First-principles data

m-hafnium dioxide, tellurium-for-oxygen substitution (Te_O), O site surrounded by 3 Hf atoms averaging 2.08 Å away, m_tot(q = +2) = 0 μB, m_tot(q = +1) = 1 μB by DD-r²SCAN + one-dimensional multiphonon theory with HSE06 coupling (remark: it has rearranged away from the named sites; a lower electronic state was found; one charge is never the lowest (negative U); the host also self-traps holes; depends on where the coupling is taken; such values missed their lab check badly, and real capture can be far faster) -> hole capture cross-section σp at room temperature via direct multiphonon emission, defect charge q = +1 before capture 1.3e-24 cm²
4H-carborundum, gallium-vacancy pair (Ga_Si–V_C), at the h site of Si and the k site of C, spin moment 0 μB in charge state +1 and 1 μB in charge state 0 by DD-r²SCAN + one-dimensional multiphonon theory with HSE06 coupling (remark: from an extrapolated curve; other routes probably dominate; such values missed their lab check badly, and real capture can be far faster) -> electron capture cross section by direct multiphonon emission at room temperature for the defect in charge state +1 1e-19 cm²
wurtzite gallium(III) nitride, nitrogen antisite on the gallium site (N_Ga), net spin moment: 0 μB for charge 0, 1 μB for charge -1, metastable defect configuration for charge 0 by r²SCAN + one-dimensional multiphonon theory with HSE06 coupling (remark: from an extrapolated curve; other routes probably dominate; depends on where the coupling is taken; such values missed their lab check badly, and real capture can be far faster) -> hole capture cross-section σp at room temperature via direct multiphonon emission, defect charge q = -1 before capture 2e-17 cm²
diamond cubic Si [Fd-3m], Bi on Si's site next to Zn on Si's site, net spin 1 μB at charge 0 and 0 μB at charge -1 by HSE06 + one-dimensional multiphonon theory (remark: from an extrapolated curve; other routes probably dominate; such values missed their lab check badly, and real capture can be far faster) -> electron capture cross section by direct multiphonon emission at room temperature for the defect in charge state 0 2.6e-24 cm², electron capture cross section by direct multiphonon emission at 450 K for the defect in charge state 0 2.8e-22 cm², nonradiative electron capture coefficient at room temperature, direct multiphonon emission, for a center initially in charge state 0 5.3e-17 cm³/s